First-principles data

Q: What does r2SCAN with HSE06 band edges give for interstitial W in GaAl3P4 (space group P-43m) (an ordered alloy) (remark: a lower state may be missing; such peaks were too low in GaN)?
A: The peak emission energy E_em for hole capture at charge 0 (if radiative) is 1.10 eV.

Q: What does r2SCAN with HSE06 band edges give for B_O in rutile GeO₂ (remark: an unsure finite-size correction; such peaks were too low in GaN)?
A: The luminescence peak if a centre of charge +5 captures an electron radiatively is 0.96 eV.

Task: estimate the r2SCAN+rVV10 with HSE06 band edges result for Hf_Mg in MgZnSe₂ (space group P4̄m2) (an ordered alloy) (remark: such peaks were too low in GaN).
Answer: peak emission energy E_em for hole capture at charge +1 (if radiative) 1.59 eV

Task: estimate the r2SCAN with HSE06 band edges result for Ce_Hf in HfZrO₄ (space group P1̄) (an ordered alloy) (remark: such peaks were too low in GaN; not checked against measurements).
Answer: peak emission energy E_em for hole capture at charge -1 (if radiative) 2.85 eV

Q: What does r2SCAN+rVV10 with HSE06 band edges give for Ru_Ge in cristobalite-like GeSe₂ (space group I4̄2d) (remark: a lower state may be missing; such peaks were too low in GaN)?
A: The peak emission energy E_em for hole capture at charge -1 (if radiative) is 1.20 eV.

Q: What does r2SCAN with HSE06 band edges give for Feᵢ in luzonite Ga₃AlAs₄ (space group P4̄3m) (an ordered alloy) (remark: a lower state may be missing; such peaks were too low in GaN)?
A: The peak emission energy E_em for hole capture at charge 0 (if radiative) is 0.92 eV.

Task: estimate the r2SCAN+rVV10 with HSE06 band edges result for interstitial Ag in stibnite Sb2S3 (space group Pnma) (remark: a lower state may be missing; such peaks were too low in GaN).
Answer: peak emission energy E_em for hole capture at charge -1 (if radiative) 0.76 eV

Q: What does r2SCAN with HSE06 band edges give for Mn_Al in rhombohedral LaAlO₃ (space group R3̄c) (remark: such peaks were too low in GaN; this method missed its lab check on levels)?
A: The peak emission energy E_em for hole capture at charge 0 (if radiative) is 1.94 eV.

Task: estimate the r2SCAN+rVV10 with HSE06 band edges result for Mgᵢ in Ge₄Se₃S (space group P1̄) (an ordered alloy) (remark: a lower state may be missing; the guest may have taken a host atom's site; such peaks were too low in GaN).
Answer: luminescence peak if a centre of charge +1 captures an electron radiatively 0.46 eV

Q: What does r2SCAN+rVV10 with HSE06 band edges give for substitutional vanadium on the As site in monoclinic As₂Te₃ (on the 4i site with 6 Te neighbours at a mean 2.87 Å) (remark: such peaks were too low in GaN; this method missed its lab check on levels)?
A: The peak emission energy E_em for hole capture at charge -1 (if radiative) is 0.38 eV.

Task: estimate the r2SCAN+rVV10 with HSE06 band edges result for Mo_Ga in GaAlSb₂ (space group P4̄m2) (an ordered alloy) (remark: such peaks were too low in GaN).
Answer: peak emission energy E_em for hole capture at charge 0 (if radiative) 0.50 eV

Q: What does r2SCAN with HSE06 band edges + a polaron self-interaction correction give for Li_Si in Si₂CN₄ (space group Aea2) (remark: an unsure finite-size correction; such peaks were too low in GaN)?
A: The luminescence peak if a centre of charge -2 captures an electron radiatively is 1.57 eV.

Task: estimate the r2SCAN with HSE06 band edges result for Wᵢ in InAl₃P₄ (space group P4̄3m) (an ordered alloy) (remark: a lower state may be missing; such peaks were too low in GaN).
Answer: peak emission energy E_em for hole capture at charge 0 (if radiative) 1.14 eV

Task: estimate the r2SCAN with HSE06 band edges result for W_Ba in rhombohedral BaTiO₃ (remark: such peaks were too low in GaN).
Answer: peak emission energy E_em for hole capture at charge +3 (if radiative) 2.09 eV

Task: estimate the r2SCAN with HSE06 band edges result for Sb on Ga's site in Ga3AlP4 (space group P-43m) (an ordered alloy) (remark: such peaks were too low in GaN).
Answer: luminescence peak if a centre of charge +2 captures an electron radiatively 1.05 eV

Task: estimate the r2SCAN with HSE06 band edges result for Bi on Al's site in YAG (Y3Al5O12) (space group Ia-3d) (on the 16a site with 6 O neighbours at a mean 1.92 Å) (remark: a charge may not be stable; such peaks were too low in GaN).
Answer: luminescence peak if a centre of charge +1 captures an electron radiatively 2.74 eV

Task: estimate the r2SCAN+rVV10 with HSE06 band edges result for Pt_Mo in rhombohedral MoS₂ (remark: such peaks were too low in GaN).
Answer: luminescence peak if a centre of charge 0 captures an electron radiatively 0.70 eV

Q: What does r2SCAN with HSE06 band edges + a polaron self-interaction correction give for a substitutional potassium impurity at the zinc site in ordered Mg0.5Zn0.5O (space group Pmc21) (ordered phase of the alloy) (remark: such peaks were too low in GaN; this method missed its lab check on levels)?
A: The luminescence peak if a centre of charge 0 captures an electron radiatively is 1.52 eV.

Q: What does r2SCAN with HSE06 band edges give for Pt_Al in Al₇BN₈ (space group Cm) (an ordered alloy, on the 4b site with 4 N neighbours at a mean 1.90 Å) (remark: such peaks were too low in GaN)?
A: The peak emission energy E_em for hole capture at charge -1 (if radiative) is 1.73 eV.

Q: What does r2SCAN+rVV10 with HSE06 band edges give for Ir_Al in In₃AlAs₄ (space group P4̄3m) (an ordered alloy) (remark: such peaks were too low in GaN)?
A: The peak emission energy E_em for hole capture at charge 0 (if radiative) is 0.56 eV.

Task: estimate the r2SCAN with HSE06 band edges result for As_Al in InAlP₂ (space group P4̄m2) (remark: such peaks were too low in GaN).
Answer: luminescence peak if a centre of charge +1 captures an electron radiatively 0.99 eV

Task: estimate the r2SCAN with HSE06 band edges result for C on Se's site in Zn4SeS3 (space group P-43m) (an ordered alloy) (remark: such peaks were too low in GaN).
Answer: peak emission energy E_em for hole capture at charge -2 (if radiative) 1.30 eV

Q: What does r2SCAN+rVV10 with HSE06 band edges give for Cr_Ge in Ge₄SeS₃ (space group P1̄) (an ordered alloy, on the 2i site with 2 S + 1 Se neighbours at a mean 2.48 Å) (remark: such peaks were too low in GaN; this method missed its lab check on levels)?
A: The peak emission energy E_em for hole capture at charge -1 (if radiative) is 0.97 eV.

Task: estimate the r2SCAN with HSE06 band edges + a polaron self-interaction correction result for Ba_Al in YAl₃N₄ (space group Cm) (an ordered alloy, on the 2a site with 4 N neighbours at a mean 1.96 Å) (remark: such peaks were too low in GaN; this method missed its lab check on levels).
Answer: luminescence peak if a centre of charge 0 captures an electron radiatively 2.34 eV